Computed values

aluminum nitride (AlN), substitutional B on the Al site adjacent to substitutional Mg on the Al site, charge 0, spin 1/2, about Cs symmetry, nucleus: N with 1 B at 1.47 Å, 2 Al at 1.90 to 1.91 Å and 1 Mg at 2.12 Å, 3.26 Å from the atom with the most spin
functional: r2SCAN on HSE06 geometries
remark: in a test radical the isotropic part was over 25% off the all-electron value
isotropic ¹⁴N hfcc: 2.65 MHz
nitrogen-14 anisotropic hyperfine parameter (A∥ − a)/2: 1.61 MHz

gallium nitride (GaN), substitutional As on the N site adjacent to H at an interstitial site, charge 0, spin 1/2, about Cs symmetry, nucleus: N with 4 Ga at 1.90 to 1.96 Å, 1.96 Å from the atom with the most spin, mean of 2 alike
functional: DD-PBE0 on HSE06 geometries
remark: this charge is never the stable one
isotropic ¹⁴N hfcc: 28.8 MHz
nitrogen-14 anisotropic hyperfine parameter (A∥ − a)/2: 3.03 MHz
Voronoi spin population of the atom: 0.067 electrons

hexagonal boron nitride, substitutional Si on the B site adjacent to a vacant B site, at the measured lattice, charge -3, spin 1/2, about C1 symmetry, nucleus: N with 3 B at 1.44 to 1.47 Å, 3.27 Å from the atom with the most spin
functional: r2SCAN on HSE06 geometries
remark: in a test radical the isotropic part was over 25% off the all-electron value
isotropic ¹⁴N hfcc: 7.12 MHz
nitrogen-14 anisotropic hyperfine parameter (A∥ − a)/2: 1.39 MHz

β-silicon nitride [P63/m], substitutional Tc on the Si site, charge +1, spin 1, about Cs symmetry, nucleus: N with 2 Si at 1.73 to 1.75 Å and 1 Tc at 1.88 Å, 1.88 Å from the atom with the most spin, mean of 2 alike
functional: PBEsol on HSE06 geometries
isotropic ¹⁴N hfcc: -0.74 MHz
nitrogen-14 anisotropic hyperfine parameter (A∥ − a)/2: 2.96 MHz
C_Q(¹⁴N): -1.52 MHz
Voronoi spin population of the atom: 0.154 electrons

cubic indium oxide, substitutional N on the O site adjacent to substitutional Zn on the In site, charge +3, spin 1/2, on the In site with 6 O at a mean 2.19 Å, about C1 symmetry, nucleus: N with 2 O at 1.33 Å and 1 Zn at 1.93 Å, part of the defect and with the most spin
functional: PBEsol on HSE06 geometries
isotropic ¹⁴N hfcc: 25.3 MHz
nitrogen-14 anisotropic hyperfine parameter (A∥ − a)/2: 31.5 MHz
C_Q(¹⁴N): 4.67 MHz
Voronoi spin population of the atom: 0.520 electrons